Simulation summary

clean MgO(100) surface with an adsorbed Re_4 cluster, unreacted with the surface / PBEsol (remark: the same calculation in r2SCAN+rVV10 missed its lab check) / energy change on going from the flat-lying to the heaped or upright form 0.62 eV